the study of adsorption in HSE06 (starting from r2SCAN's structures) predicts that Ni3Zr3Sb4(110) (I-43d, cubic) has an adsorption energy of C by HSE06 of 2.32 eV.
the study of adsorption in HSE06 (starting from r2SCAN+rVV10's structures) predicts that Ga4Ni5Co2Sb4(01-111) (R-3m, rhombohedral) has an adsorption energy of C by HSE06 of 2.74 eV.